{"formula": "Ti diffusion along the Σ9 (114)[1-10] symmetric tilt grain boundary in bcc W", "xc": "GGA-PBEsol", "remark": "the same calculation in r2SCAN missed its lab check", "excess energy of Ti on a substitutional site over the most favorable Ti configuration there [eV]": 0.00, "energy of the Ti–vacancy complex on W sites above the most stable Ti configuration there [eV]": 2.03, "energy of the Ti interstitial/interstitialcy relative to the lowest-energy Ti configuration there [eV]": 1.58}